Calculated properties

PBEsol predicts that interstitial O at the asymmetric 35.4° grain boundary (1 -4 1)/(-11 -4 5) (Σ27) in bcc W (site ranked 46 of 88 from the most stable by a learned potential, 0.78 solute atoms per nm²) (remark: not checked against measurements; it moved off that site as it relaxed) has a solute segregation energy with respect to the most stable solute site in bulk W (negative for attraction) of -2.22 eV.